| Crystal | Symmetry | Functional | Result |
|---|---|---|---|
| CsNaIn2I4 | P2/m | r²SCAN+rVV10 | electron density of states mass 0.49 m_e; effective density of conduction states at 300 K 8.6e+18 per cm³; distance to the next conduction band 0.74 eV; hole mass 1.3 m_e; hole density of states mass 1.8 m_e; effective density of valence states at 300 K 6e+19 per cm³ |
| RbTlHg2Br8 | P-1 | r²SCAN+rVV10 | mean Bader charge (Rb) 0.87 e; mean Bader charge (Tl) 1.14 e; mean Bader charge (Hg) 0.73 e; mean Bader charge (Br) -0.43 e |
| Sc3Ti2NbN6 | C2/m | r2SCAN | volume 10.5 Å³ per atom |
| Zn7(SO4)2(OH)10 | P-1 | r2SCAN | bulk over shear modulus 2.60; longitudinal sound speed 5.12 km/s; transverse sound speed 2.58 km/s; mean sound speed 2.89 km/s; Debye temperature 404 K; minimum lattice thermal conductivity 1.3 W/(m K) |